Computed values

With r2SCAN with HSE06 band edges, we obtain for an Al interstitial defect (Al<sub>i</sub>) in C40 molybdenum disilicide (remark: a further charge may be stable; a charge may not be stable; a lower state may be missing; the guest may have taken a host atom's site; this method missed its lab check) an upper limit of the stable charge-state range of 3 e.

Calculations on a Sn-on-P substitution (Sn<sub>P</sub>) in zincblende boron phosphide with DD-RSH-CAM (remark: a further charge may be stable; this method missed its lab check) yield an upper limit of the stable charge-state range of 0.00 e and a minimum stable charge q<sub>min</sub> of -1 e.

With HSE06, we obtain for a B-on-N substitution (B<sub>N</sub>) in ordered In<sub>0.125</sub>Al<sub>0.875</sub>N [Cm, #8] (an ordered alloy, on the 2a site with 4 Al neighbours at a mean 1.94 Å) (remark: a further charge may be stable) an upper limit of the stable charge-state range of 4 e and a minimum stable charge q<sub>min</sub> of -2 e.

Calculations on sodium atom replacing molybdenum in a free-standing 2H-MoS<sub>2</sub> monolayer with HSE06 (remark: a charge is only barely stable) yield a largest stable q (signed) of 1 e and a most negative thermodynamically stable charge of -2 e.

Calculations on an As-on-Zr substitution (As<sub>Zr</sub>) in tetragonal zirconia with r2SCAN with HSE06 band edges (remark: this method missed its lab check) yield an upper limit of the stable charge-state range of 1 e and a minimum stable charge q<sub>min</sub> of -1 e.

With DD-RSH-CAM, we obtain for a Sn-on-Zn substitution (Sn<sub>Zn</sub>) in sphalerite zinc telluride (remark: a further charge may be stable) an upper limit of the stable charge-state range of 2 e.

Calculations on interstitial H in β-Si3N4 [P63/m] with r2SCAN with HSE06 band edges (remark: a lower state may be missing) yield an upper limit of the stable charge-state range of 1 e and a minimum stable charge q<sub>min</sub> of -1 e.

With HSE06, we obtain for interstitial K in α-Al2O3 [R-3c] (remark: a lower state may be missing; the carriers may be the host's own; a further charge may be stable; this method missed its lab check) an upper limit of the stable charge-state range of 1 e and a minimum stable charge q<sub>min</sub> of 0.00 e.

Calculations on a F interstitial defect (F<sub>i</sub>) in ordered PbZr<sub>0.5</sub>Ti<sub>0.5</sub>O<sub>3</sub> [R3m, #160] with r2SCAN with HSE06 band edges (remark: a lower state may be missing; the guest may have taken a host atom's site; a further charge may be stable) yield an upper limit of the stable charge-state range of 1 e.

With r2SCAN+rVV10 with HSE06 band edges, we obtain for O on Te's site in α-GeTe [R3m] (remark: a further charge may be stable; this method missed its lab check) an upper limit of the stable charge-state range of 0.00 e.

With HSE06, we obtain for a W interstitial defect (W<sub>i</sub>) in C-type dysprosium oxide (remark: a lower state may be missing; a further charge may be stable; this method missed its lab check) an upper limit of the stable charge-state range of 6 e and a minimum stable charge q<sub>min</sub> of 0.00 e.

With DD-RSH-CAM, we obtain for La on In's site in bixbyite In2O3 [Ia-3] (on the 24d site with 6 O neighbours at a mean 2.19 Å) (remark: the carriers may be the host's own; a charge may not be stable) an upper limit of the stable charge-state range of 2 e.

Calculations on an Ag interstitial defect (Ag<sub>i</sub>) in β-gallium oxide [C2/m, #12] with DD-RSH-CAM (remark: a lower state may be missing; the carriers may be the host's own; a charge may not be stable; a further charge may be stable; this method missed its lab check) yield an upper limit of the stable charge-state range of 5 e.

Calculations on a Si-on-Se substitution (Si<sub>Se</sub>) in 2H-tungsten diselenide [P6<sub>3</sub>/mmc, #194] with r2SCAN+rVV10 with HSE06 band edges yield an upper limit of the stable charge-state range of 0.00 e.

With DD-RSH-CAM, we obtain for Sn on B's site in Al7BN8 [Cm] (an ordered alloy) (remark: this method missed its lab check) an upper limit of the stable charge-state range of 1 e and a minimum stable charge q<sub>min</sub> of -1 e.

With r2SCAN with HSE06 band edges, we obtain for a H interstitial defect (H<sub>i</sub>) in rutile tin dioxide [P4<sub>2</sub>/mnm, #136] an upper limit of the stable charge-state range of 1 e and a minimum stable charge q<sub>min</sub> of 0.00 e.